With r2SCAN molecular dynamics, we obtain for the recoil ejection of SiO from the surface of 2×1-reconstructed Si₀.₅Ge₀.₅(100) with one H on each dimer atom, modified by adding O at 19.6 per nm² (kick along the outward normal to the group SiO as a whole with ligands that it shared with its neighbours, which has 2 Si-O, 1 Si-Ge and 1 O-Si bonds to the surface and whose Si lies 4.75 Å below the highest atom, 1.22 nm² cell at 0 K) (remark: not checked against measurements) an estimated residual outward kinetic energy of SiO after escape, for a recoil energy of 17.27 eV of 0.48 eV.